Calculated properties

orthorhombic ThFe₅Al₇ in Imm2 by DFT-r2SCAN → mean atomic volume 14.9 Å³ per atom
Cu2VO3(AsO4) in Cm, (010) surface by r2SCAN+U+rVV10 → specific surface energy 1.03 J/m^2
monoclinic Ga₂AlAsTe₃ in Cc by r2SCAN+rVV10 → G-modulus 26 GPa, Young's modulus of elasticity 65 GPa
ZnInAsTe in Pmm2 by r2SCAN+rVV10 → crystallographic density Dx 5.64 g/cm^3, ΔE vs. competing phases 38 meV atom⁻¹, cohesive energy Ec 2.88 eV/atom